{"compound": "monoclinic Sr3PbCu2O6", "space_group": "C2, monoclinic", "method": "PBEsol", "remark": "doubtful: the cell and its end members may not have kept one structure", "energy of mixing from Sr2CuO3 and Pb2CuO3 in the Immm structure [meV/atom]": -11.34}